DFT results

gas-phase dissociative electron attachment e⁻ + BMe2(dmp) → BMe2 + dmp⁻, dmp: 3-dimethylaminopropyl / ωB97M-V//ωB97X-D3(BJ) (remark: not checked against measurements) / thermochemical threshold at 0 K 4.94 eV
amorphous InGaZnO_x (In/Ga/Zn molar ratio 2/1/2), O atom (bonded to 1 Ga and 3 Zn; 3.36 Å from the defect) at an O vacancy (charge 0; the missing O was bonded to 1 In, 1 Ga and 1 Zn; nearest metals Ga at 1.6 Å, In at 1.6 Å, Zn at 2.0 Å, In at 3.3 Å and Zn at 3.4 Å) / DFT (r2SCAN) (remark: not checked against measurements; a learned potential made the glass; with the core hole its sign may differ) / initial-state O 1s binding energy relative to the average for oxygen in the defect-free film 0.70 eV / ΔEB(O 1s, initial state) with respect to the same site in the defect-free cell 0.18 eV
gas-phase dissociative electron attachment e⁻ + MnCp(CO)2(OH2) → MnCp(CO)2⁻ + H2O / PBE0-D3(BJ)//ωB97X-D3(BJ) (remark: not checked against measurements; the double hybrid and the other functionals disagree) / thermochemical threshold at 0 K -0.91 eV
charge-compensated Be-doped tetragonal HfO₂ (P42/nmc) with Be on 3.12% of cation sites and vacancies on 1.56% of O sites, -2% biaxial strain relative to the polar phase's (111) plane, lowest-energy orientation for this phase, one Hf₃₁BeO₆₃ SQS cell / r²SCAN+rVV10 (remark: the tetragonal cell is distorted, and is tetragonal only on average) / mean atomic charge of Be from Bader analysis 1.77 e / mean atomic charge of Hf from Bader analysis 2.73 e / mean atomic charge of O from Bader analysis -1.37 e
zinc-blende gallium monoarsenide, C_As-Ga_As complex, charge 0, spin 1/2, about Cs symmetry, nucleus: Ga with 1 Ga at 2.38 Å and 3 As at 2.45 to 2.47 Å, 2.38 Å from the atom with the most spin / r²SCAN on HSE06 geometries (remark: probably depends on the cell's size; rough, as it's sensitive to the k-mesh; the isotropic part lacks core polarization; in a test radical the isotropic part was over 25% off the all-electron value) / isotropic hf interaction constant a of ⁶⁹Ga -50.6 MHz / anisotropic part (A∥ − a_iso)/2 of the ⁶⁹Ga hyperfine interaction -1.45 MHz
cubic ruthenium monosilicide (Pm3̄m), under (123)[111̄] shear, all other stress components relaxed / DFT (r2SCAN) (remark: past the first instability in r2SCAN) / relative volume change at 14% shear strain 1.8 % / relative volume change at 17.5% shear strain 2.7 % / relative volume change at 21% shear strain 3.7 % / relative volume change at 24.5% shear strain 4.8 % / relative volume change at 28% shear strain 5.8 %
HfSiO4 (I41/amd), Sc on Hf's site, charge -1, atom: Hf with 8 O at 2.07 to 2.29 Å, 3.6 Å from the defect / DFT (r2SCAN) / ground-state Bader charge of Hf 2.73 e / Δq_Bader(Hf) relative to the pristine bulk -0.01 e
a bilayer of H-WSeTe (Se-W-Te from the bottom) on H-WSeTe (Te-W-Se from the bottom) midway between AbA BcB and AbA CaC stacking, sites lettered from the bottom, anions in capitals / DFT (LDA) (remark: not checked against measurements) / ΔE_tot w.r.t. AbA BcB stacking 22.44 meV per unit cell / vertical distance between the nearest atomic planes of adjacent layers 3.129 angstrom
otherwise clean GaN(10-10), reaction C2H5* + H* → C2H6(g) (recombinative desorption) at two top atoms that face each other across a trough (Ga-C2H5 and N-H), 1.32 nm² cell / r²SCAN+rVV10 (remark: this method missed its lab check on barriers) / activation barrier from the start of the path 1.47 eV / barrier for the back reaction of the adsorbed products 0.72 eV
amorphous Al₂O₃ capped with amorphous ZrO₂, Al atom (bonded to 4 O at 1.72 to 1.77 Å; 2.0 Å from the defect's centre; 1.1 Å into the amorphous Al2O3 from the interface) at an O vacancy (charge +2; 0.5 Å into the amorphous Al2O3 from the interface) in a stack / r²SCAN ΔSCF on HSE06 geometries (remark: atoms' shifts narrowly missed their lab check; one small model of the interface; includes a wider rearrangement of the stack; the frozen core made Al's shifts 12% off in test molecules) / defect-induced shift in the Al 2p binding energy of the same atom 0.33 eV
cubic columbium carbide (Fm3̄m), chromium diffusion via vacancies, substitutional on the Nb site, paired with V_Nb / DFT (r2SCAN) (remark: not checked against measurements; activation energies built on it missed their lab check) / migration barrier in all three dimensions 4.68 eV / highest saddle-point energy for solute jumps, relative to the most stable solute–vacancy pair 3.22 eV
polar orthorhombic (Pca21) Hf0.5Zr0.5O2 with Al on 12.5% of the cation sites and Mo on 6.25% of the cation sites, stress-free, one quasi-random Hf13Zr13Al4Mo2O64 cell, uniform polarization reversal with oxygen crossing the cation planes, through Pbcm / DFT (LDA) (remark: not checked against measurements) / barrier height for polarization switching 144.8 meV per formula unit / total energy change on polarization reversal with the dopant configuration frozen -1.7 meV per formula unit / spontaneous polarization Ps (half the switched charge along c) 79.8 μC/cm²